DFT results

Ti2PbCaO6 (Pmm2) by r²SCAN (remark: doubtful) → average electron effective mass 0.93 mₑ
Sr3NF3 (Pm-3m) by optPBE-vdW → average electron effective mass 0.39 mₑ
ordered FrK3Te1.5Se0.5 (Fmm2) by PBEsol → average electron effective mass 0.29 mₑ
ordered GeS0.25Se0.25Te0.5 (R3m) by EV93 → average electron effective mass 0.23 mₑ
Sb2Se2ICl (C2/m) by r2SCAN+rVV10 → average electron effective mass 0.27 mₑ
CdAu2SiSe3Te (Cm) by r²SCAN → average electron effective mass 0.60 mₑ
NaTaF6 (sodium hexafluorotantalate) (Fm-3m) by PBEsol (remark: doubtful) → average electron effective mass 7.40 mₑ
SnPbBa2O6 (C2/m) by mBJ → average electron effective mass 0.28 mₑ